α-cristobalite SiO2(101) with a single-silanol density of 4.9 nm⁻², band of the torsion of OH bonded to Si (mixed with the Mo-C stretch of C bonded to Mo and O; one mode per cell) at the reacting site after the step Mo(CO)6 → Mo(CO)5* + CO, 1.6 nm² supercell
functional: DFT-PBEsol
remark: such values missed their lab check in r2SCAN+rVV10; the product may have lower forms; less sure, as it couples to atoms that were held
ω_harm: 504 cm⁻¹